GeNiSi (F-43m) | GGA-PBE | DOS near E_F (about ±0.2 eV): 0.340 states/eV per atom | ⟨v_F⟩: 7.658 10⁵ m/s
Ac2O2BrCl (P4mm) | r²SCAN | lattice parameter along the a axis: 4.279 Å | lattice constant c: 7.403 Å
(010) Sr2PbO4-type cadmium stannate surface, 5.0 Å film | HSE06@PBE | electron affinity: 4.66 eV
PtCu4, thin (001)-oriented layer, about 13 Å thick ({110} on the underlying cubic axes), with Ag for the outermost Cu | GGA-PBE | work function: 4.32 eV
Ti5NbN6 (#12) | PET-OMAD-S (machine-learned potential) (remark: without LO-TO splitting) | highest-frequency Γ mode without LO–TO splitting: 618 cm⁻¹
NbW2MoSe8 (#25), neutral Mo_W (site 1 of 2), 24-atom cell | PBE+D3(BJ) (remark: doubtful) | DOS near E_F (about ±0.4 eV): 0.275 states/eV per atom
wurtzite InN (P63mc), (11-20) surface, 7.2 Å film | GGA-PBE | average distance from each atom to its closest neighbor: 2.117 Å | separation of the film's two opposite outermost atomic planes: 5.442 Å | shortest interatomic contact: 2.079 Å
GeSi3O8 (#65) | r²SCAN | calculated max. energy gap near E_F: 4.336 eV | calculated energy separation between the highest filled and lowest empty states: 4.336 eV
(11-20) Sn2SiC surface (#160), 7.7 Å film | LDA | surface formation energy: 0.76 J/m²
Pb2Sn2S3Se3 (C2/m), sheet, 1 layer | PBE+D3(BJ) | E_f: -0.32 eV per atom
(11-20) ScGaN2 surface (#156), 10.2 Å film | HSE | electron affinity: 2.10 eV
delta-niobium dihydride, neutral Va_H, 48-atom cell, Nb-rich | GGA-PBEsol (remark: doubtful: it includes the strain energy of another functional's geometry) | formation energy: 0.03 eV